| compound | symmetry | system | method | remark | result | experiment |
|---|---|---|---|---|---|---|
| HfZr2S2Se4 | P3m1, trigonal | pressure: 6 GPa | HISS | - | calculated VBM–CBM gap 0.81 eV | - |
| MgFe2O3 | Immm, orthorhombic | - | vdW-DF-cx | - | total magnetic moment per atom 1.33 μ_B/atom | - |
| FePd7 | Fm-3m, cubic | - | LDA | - | V/N 13.9 Å³ per atom | - |
| LiFeBr4 | I-4, tetragonal | same cell size and shape as LiFeCl4 | r²SCAN | - | minimum optical phonon frequency ω_min at the Γ point (imaginary modes negative) 58.19 cm^-1 | - |
| aluminum nitride (AlN) | R3m, rhombohedral | - | GAM | - | calculated VBM–CBM gap 4.14 eV | AlN (phase not stated): band gap = 6.2 eV (extrapolated to 0 K, Varshni fit) |
| CdLa2 | Cmcm, orthorhombic | - | HSE06 | - | mean density of states in a window of roughly ±0.2 eV centred on E_F 0.909 states/eV per atom | - |
| Ti2Os3P2 | R3m | - | PBEsol+U | doubtful: the gap is so narrow that the bands may be crossed or inverted | calculated minimum direct energy gap 0.096 eV | - |
| PtSSe | C2/m, monoclinic | - | DD-r2SCANH | - | calculated minimum direct energy gap 1.526 eV | - |
| RuAu3 | P-6m2, hexagonal | - | AM05 | - | V/N 16.1 Å³ per atom | - |
| Na2SrSbH | P4/mmm, tetragonal | - | r²SCAN | - | calculated VBM–CBM gap 0.66 eV | - |
| Mo2GaC MAX phase | - | uniaxially strained by +2% along [1-100], zero transverse strain | r²SCAN | - | mean NN distance 2.279 angstrom; shortest bond length from C to its first coordination sphere 2.117 angstrom; longest C bond length in the first coordination shell 2.134 angstrom | - |
| ullmannite-type IrSbSe | - | - | r²SCAN | - | Poisson's ratio ν_H in the Hill approximation 0.239; polycrystalline longitudinal elastic wave velocity v_l 4.943 km/s; transverse elastic wave velocity in the polycrystal 2.894 km/s; Θ_D (elastic) 351.1 K | - |
| ordered Zn0.5Cd0.5Se | P-4m2, tetragonal | - | GGA-PBEsol | - | max. Γ phonon freq. (computed cell) 201.2 cm^-1; energy of mixing ΔE_mix (reference states: ZnSe and CdSe, both in space group F-43m) 13.14 meV atom⁻¹ | - |
| CaCrF6 | R-3, rhombohedral | - | vdW-DF-C09 | - | total magnetic moment per atom 0.25 μ_B/atom | - |
| Zn5Al2S8 | I-4m2, tetragonal | - | r²SCAN | - | mass per unit volume 3.519 g/cm³; mean NN distance 2.280 angstrom; a 7.561 angstrom; c-axis length 10.52 angstrom; avg. NN distance at the Al site (4 neighbors) 2.276 angstrom | - |
| Cd4SnTe5 | Imm2, orthorhombic | - | r²SCAN | - | ΔE_f -0.43 eV atom⁻¹ | - |
| NaBaSb | F-43m, cubic | - | r²SCAN | - | a 7.922 angstrom; mass per unit volume 3.769 g/cm³; mean NN distance 3.430 angstrom | - |
| Mg2Zn3STe4 | R3m, rhombohedral | - | vdW-DF-cx | - | ΔE_f -0.55 eV atom⁻¹ | - |
| CaB2GeO6 | R-3, rhombohedral | - | HSE06+BSE | - | E_B of the lowest-lying direct exciton 0.949 eV; energy of the lowest optically active exciton 6.083 eV; n(589 nm) with excitonic effects 1.829 | - |
| chalcopyrite zinc tin phosphide | - | ε_[001] = -0.8%, uniaxial | HSE06 | - | a 5.684 angstrom; c-axis length 11.26 angstrom; mass per unit volume 4.494 g/cm³; mean NN distance 2.426 angstrom; shortest bond length from Zn to its first coordination sphere 2.397 angstrom; longest Zn bond length in the first coordination shell 2.397 angstrom | unstrained ZnSnP2 (chalcopyrite, I-42d): a = 5.65, c = 11.3 Å (298 K), density = 4.527 g/cm³ (X-ray) |
| C15 NbCr2 | - | biaxially strained by +0.5% in the (001) plane | GGA-PBEsol | - | minimum optical phonon frequency ω_min at the Γ point (imaginary modes negative) 192.8 cm^-1 | - |
| Rb2BiIO6 | Fm-3m, cubic | - | HSE06 | - | V/N 15.1 Å³ per atom | - |
| titanium trialuminide (TiAl3) | P4/mmm, tetragonal | - | GGA-PBEsol | - | V/N 16.1 Å³ per atom | - |
| yttrium niobate (YNbO4) | I4_1/amd, tetragonal | - | SOGGA | - | m_h* (harmonic average over directions) 1.500 m_0 | - |